{"compound": "bare Ir(111)", "system": "surface Ir atom (bonded to H and 9 Ir, and to B of the adsorbate; 0.1 Å above the adsorbate-free surface's top heavy atom; one of 2 alike) beside reacted B2H6 (split into B2H3 (on Ir) and 3 × H (on Ir)), coverage 0.98 per nm²", "method": "r2SCAN ΔSCF on r2SCAN+rVV10 geometries", "remark": "its lab check passed, but had no case like this; other products may be lower", "Ir 4f7/2 core-level binding energy relative to EF (calibrated against one experimental peak) [eV]": 60.55, "ΔEB(Ir 4f7/2) relative to the substrate line [eV]": -0.26, "initial-state contribution to the Ir 4f7/2 core-level shift relative to the substrate peak [eV]": -0.47, "final-state relaxation term in BE(Ir 4f7/2) − BE(substrate Ir 4f7/2) [eV]": 0.21}